Calculated properties

formula  symmetry  system  theory  mean atomic volume [Å³/atom]
AlCoSi  #11  under 6 GPa  PBEsol  13
MgZn5Te6  P3m1  -  r2SCAN  29
IrNiRu2Sr2As4  #21  biaxial ε∥ = -2.4%, (010) plane  PBEsol  19
Cd3BeTeSe3  #160  -  r2SCAN  27
In6PBi4Sb  #156  -  r2SCAN  36
HfTiZr2N4  #156  -  HISS  11
Lu3S4  #12  -  HSE12s  23
PbHf2Sr3O9  #164  -  r2SCAN  14